## Cu3Sn (P6_3/mmc), point defect Ni_Sn, substituted fraction x = 1/6
r2SCAN+rVV10 results
DOS within ~0.4 eV of E_F: 0.326 states/eV per atom